First-principles data

Formula & Symmetry & Case & Functional & Remark & Result \\
\hline
amorphous In2O3 & - & In atom (bonded to 5 O; 3.60 Å from the defect) at interstitial H (charge +1; as a hydroxyl; nearest metals In at 2.6 Å, In at 2.8 Å, In at 2.9 Å, In at 3.2 Å and In at 3.3 Å) & r²SCAN & such values missed their lab check, which had only other elements; a learned potential made the glass & QCC C_Q for In-115 277 MHz; asymmetry parameter η of the electric field gradient tensor 0.59 \\
yttrium-doped wurtzite Al$_{0.75}$Sc$_{0.25}$N (12.5% of cation sites) & - & fully relaxed Al$_{30}$Sc$_{12}$Y$_6$N$_{48}$ supercell, one special quasi-random structure & HSE & the same calculation in r2SCAN+rVV10 missed its lab check & electronic dielectric constant in the basal plane 4.86; ion-clamped dielectric constant parallel to c 5.08 \\
MoP & P-6m2 & free-standing 1.75 nm thick (0001) film, 11 atomic layers, both faces Mo-terminated, with 5.5 O atoms/nm² adsorbed in an ordered layer on the top face, 300 K, current along [1-100] & PBEsol + non-self-consistent spin-orbit coupling on rescaled r²SCAN geometries & not checked against measurements & ballistic conductance per width G/W at -0.2 eV relative to the Fermi level 12.6 G₀/nm; ballistic conductance per width G/W at -0.1 eV relative to the Fermi level 12.6 G₀/nm; ballistic conductance per width G/W at +0.1 eV relative to the Fermi level 12.1 G₀/nm; ballistic conductance per width G/W at +0.2 eV relative to the Fermi level 12.1 G₀/nm \\
SiH$_2$F_ads → SiHF_ads + H_ads on silicon-terminated CoSi$_2$(111) & - & - & r²SCAN+rVV10//rev-vdW-DF2 & not checked against measurements & ΔE$_{rxn}$ (species adsorbed separately) -0.53 eV \\
HCl on β-Si$_3$N$_4$(0001) with 6.0 F and 6.0 NH per nm² & - & adsorbed as the whole molecule, 0.67 per square nanometre & CCSD(T)-corrected RPA+rSE//r²SCAN+rVV10 & not checked against measurements & adsorption energy, defined as E(adsorbate/surface) − E(surface) − E(free adsorbate) -0.23 eV \\
BuSH adsorbed on bare RuAl(110) & - & coverage 1.00 per nm², intact & r²SCAN+rVV10 & at best metastable, as a reacted form is lower in r2SCAN+rVV10 & surface preparation energy (distortion to the adsorption geometry) 0.23 eV; adsorbate preparation energy 0.13 eV; ΔE$_{int}$ of the deformed adsorbate and slab -2.37 eV; nonlocal vdW term of the adsorption energy -0.51 eV \\
gaseous Mo(MeCp)(NO) & - & name: (methylcyclopentadienyl)(nitrosyl)molybdenum & ωB97M-V//ωB97X-D3(BJ) & a ground state's spin is unsure; spin-contaminated & positive-ion energy change on relaxing from the neutral's geometry -0.24 eV \\
amorphous Ta$_2$O$_5$ with 4.7 OH/nm² & - & reaction O-H* + Hf(MeCp)2Me(OMe) → O-Hf(MeCp)2Me* + MeOH (Hf(MeCp)2Me(OMe) = methoxo(methyl)bis(methylcyclopentadienyl)hafnium), 1.27 nm² periodic slab, gas held at 10 Pa & transition-state theory on ωB97M-V//r²SCAN+rVV10 & r2SCAN+rVV10 missed its lab check on sticking probabilities; one patch of a glass that a learned potential made; the adsorbed molecule has a nearly broken bond; the slab has a lower form; with estimated vibrations & log10 of the forward rate constant from the adsorbed state (s⁻¹) at 250 °C 5.8 \\
dissociation of adsorbed SiICH$_3$ to adsorbed CH$_3$ and SiI on Si-terminated TiSi(210) (lattice constants b < c < a) & - & - & optB88-vdW//rev-vdW-DF2 & the same calculation in rev-vdW-DF2 missed its lab check & forward activation barrier from the adsorbed reactant 1.19 eV \\
monoclinic InGaZnO$_4$ & P2/m & Fe-on-Ga substitution (Fe$_{Ga}$), Ga and Zn ordered in rows, charge 0, spin 5/2, about Cs symmetry, nucleus: O with 1 Fe at 1.89 Å, 2 Zn at 1.97 Å and 1 Ga at 2.17 Å, 1.89 Å from the atom with the most spin & r²SCAN on HSE06 geometries & in a test radical the isotropic part was over 25% off the all-electron value & isotropic ¹⁷O HFCC -15.1 MHz; anisotropic part b of the ¹⁷O hyperfine interaction (A∥ = a$_{iso}$ + 2b) -2.60 MHz \\
amorphous In-Ga-Zn oxide (In:Ga:Zn = 1:2:1) & - & O atom (neighbours Ga at 1.85 Å (which has 4 O), Zn at 1.94 Å (4 O), In at 2.21 Å (6 O); H at 2.11 Å; 2.11 Å from the defect) at interstitial H (charge 0; as H on metal; nearest metals Zn at 1.8 Å, Ga at 2.2 Å, In at 3.2 Å, In at 3.3 Å and Ga at 3.3 Å) & r²SCAN & a learned potential made the glass; the structure isn't a minimum in HSE06; this form is never the stable one in HSE06 & l = 0 component of the spin population in the atom's PAW augmentation sphere 0.010 electrons; on-site p spin magnetisation within the PAW radius 0.179 electrons \\
adsorbed layer of NH$_2$ on Si-terminated C54-TiSi$_2$(111) & - & cell cross-section 1.36 nm^2 & RPBE//rev-vdW-DF2 & not checked against measurements; the surface itself rearranges; may be far too high, as forms that rebuild the surface were set aside & E$_f$ per adsorbate at 11.7 nm⁻² (average, referenced to NH$_3$(g) and H$_2$(g)) 0.03 eV; E$_f$ per adsorbate at 13.2 nm⁻² (average, referenced to NH$_3$(g) and H$_2$(g)) 0.13 eV; E$_f$ per adsorbate at 15.4 nm⁻² (average, referenced to NH$_3$(g) and H$_2$(g)) 0.31 eV \\
substitutional F on the O site in amorphous In-Ga-O (In:Ga = 2:1) & - & site average & r²SCAN & a learned potential made the glass; not checked against measurements; the sites that gave a value needn't be typical & ΔE for filling V_O with ½F$_2$ (q = 0 → +1, E$_F$ = E$_{CBM}$, negative if favorable) -5.05 eV; ΔE for filling V_O with ½F$_2$ (q = +2 → +1, E$_F$ = E$_{CBM}$, negative if favorable) -4.04 eV \\
HfZrO4 & Pc & Cu on Hf's site, polar orthorhombic phase, Hf and Zr in alternate (001) planes, charge -1, spin 1, about C1 symmetry, nucleus: O with 1 Cu at 2.07 Å, 2 Zr at 2.14 to 2.28 Å and 1 Hf at 2.25 Å, 2.07 Å from the atom with the most spin & HSE & - & spin-up minus spin-down p occupation in the atom's PAW sphere 0.107 electrons \\
rutile TiO2 with 2 Mg for Ti and 4 Ta for Ti in 12 formula units & - & lowest arrangement found, stress-free, space group Cmmm, the ideal rutile cell's axes a ≤ b & GGA-PBEsol & the same calculation in PBEsol on the r2SCAN+rVV10 structure missed its lab check & electronic dielectric constant along a 6.09; ε$_∞$ along b 6.09; ε^∞_cc 6.68 \\
Pca2₁ Hf$_{0.25}$Zr$_{0.75}$O$_2$ with an uncompensated oxygen-vacancy concentration of 6.25% of the O sublattice & - & zero stress, single Zr$_{24}$Hf$_8$O$_{60}$ SQS, single domain, axis 1 ∥ long axis, axis 3 ∥ P (fluorite reference) & r²SCAN & not checked against measurements & elastic constant C$_{11}$ 350 GPa; elastic constant C$_{22}$ 361 GPa; elastic constant C$_{33}$ 330 GPa; elastic constant C$_{23}$ 117 GPa; elastic constant C$_{13}$ 104 GPa; elastic constant C$_{12}$ 141 GPa \\
isolated neutral Li–As atom pair & - & lowest-energy spin-unrestricted solution found & scalar-relativistic Hartree-Fock & unlike r2SCAN's & net number of unpaired spins at a separation of 1.4 Å 2 \\
α-cristobalite SiO2(101) with 4.9 OCH3 per nm² & - & band of the rock of CH3 bonded to O (16 modes per cell), 1.6 nm² cell & r²SCAN+rVV10 & not checked against measurements & infrared intensity I$_⊥$ (per cell, field perpendicular to the surface plane) 290 km/mol \\
gaseous Ir(CH3O)(cod) & - & cod: 1,5-cyclooctadiene & ωB97X-D3(BJ) & - & dipole moment μ 1.93 D \\
NiSi & Pnma & free-standing 0.77 nm thick (100) film, 12 atomic layers, both faces Si-terminated and cut 0.87 Å above the next Ni layer, with 5.4 Cl atoms/nm² adsorbed in an ordered layer on the top face & r²SCAN & - & z(Cl) − z(highest film atom) 1.54 angstrom; smallest Cl adatom–Si nearest-neighbour separation 2.13 angstrom; smallest Cl adatom–Ni nearest-neighbour separation 2.43 angstrom \\
a free-standing (001) film of 6 cation layers cut from tetragonal (P42/nmc) ZrO2 & - & indexed on a 3.6 × 3.6 × 5.2 Å cell, with 1 HCl taken up on each face per 26 Å² cell & r²SCAN on r²SCAN+rVV10 geometries & not checked against measurements; the film left that phase as it relaxed, and what it became depends on the search & slab energy in excess of the bulk crystal and free HCl at 0 K, divided by the total area of both surfaces 0.361 J m⁻²; energy with respect to the bulk monoclinic (P21/c) phase and isolated HCl at 0 K 176.8 meV per cation; average adsorption energy E$_{ads}$ per HCl molecule, referenced to the clean slab (negative if favourable) -1.651 eV \\
silicon-rich amorphous SiN:H containing 13 at.% hydrogen (modeled as Si$_{52}$N$_{56}$H$_{16}$) & - & reaction Si-N + HF → Si-F + H-N of one molecule with one Si-N bond, one site selected for a low TS, d(Si–N) = 1.78 Å, neighbors: 3 N + 1 Si (attacked Si), 3 Si (leaving N), ∠Si–N–Si = 103°, 113° from this bond & PBE0-D3(BJ) on r²SCAN+rVV10 geometries & not checked against measurements; the glass is a bond-switching model & energy of the pre-reaction complex relative to the gas-phase molecule and the bare glass -0.47 eV \\
reaction Ru(cymene)(tmm)* → Ru(cyclo[C(C(CH3)2)CHCHC(CH3)CHCH])(tmm)* + H* on Ru(0001) & - & cymene: p-cymene, tmm: trimethylenemethane & harmonic transition-state theory on optB88-vdW//rev-vdW-DF2 & the same calculation in rev-vdW-DF2 missed its lab check on barriers & log10 k$_{fwd}$ (s⁻¹) at 200 °C 10.7; log10 k$_{fwd}$ (s⁻¹) at 300 °C 11.1; log10 k$_{fwd}$ (s⁻¹) at 400 °C 11.3; log10 of the reverse rate constant in s⁻¹ at 300 °C, per site at unit coverages -15.0; log10 of the fraction of gas-phase collisions with the surface that lead to reaction at 300 °C 0.0 \\
cubic W & Im-3m & slip by 1/2[1-11] on (110) & RPBE on r²SCAN geometries & not checked against measurements & unstable stacking energy, atoms relaxed only perpendicular to the fault plane 1700 mJ/m² \\